Calculated properties

With MACE-MPA-0 (machine-learned potential), we obtain for the (100) surface of Sr2NbO4 in I4/mmm (10.0 Å film) a surface energy of 0.70 J/m^2. Calculations on the (110) face of SrAsH in P2₁/m (thickness t = 9.5 Å) with PET-OMat-S (machine-learned potential) yield a surface energy of 0.28 J/m^2. Calculations on the (100) face of Co₄Ni₅ in I4/mmm (thickness t = 3.7 Å) with MACE-MPA-0 (machine-learned potential) yield a surface energy of 2.47 J/m^2. With PBEsol, we obtain for the (010) surface of Ir3B2 in Fdd2 (6.0 Å film) a surface energy of 3.06 J/m^2. Calculations on the (112̄0) face of Y₂ZnGa₃ in P3m1 (thickness t = 6.5 Å) with PET-MAD-S 1.6 (machine-learned potential) yield a surface energy of 1.36 J/m^2. With HSE06, we obtain for the (110) surface of TiRu5Si4 in P4/mmm (8.3 Å film) (remark: doubtful: it includes the strain energy of another functional's geometry) a surface energy of 2.02 J/m^2. With r2SCAN, we obtain for the (100) surface of SrMgPd2Ga in I-4m2 (6.3 Å film) a surface energy of 0.96 J/m^2. Calculations on the (001) face of δ-platinum dibismuthide (thickness t = 10.4 Å) with vdW-DF-cx (remark: doubtful: it includes the strain energy of another functional's geometry) yield a surface energy of 1.07 J/m^2.